C$_{4}$SiTaZr$_{2}$ (P3m1, no. 156) was studied in HSE12+SOC, where its density of states within about 0.4 eV of the Fermi level equals 0.270 states/eV per atom.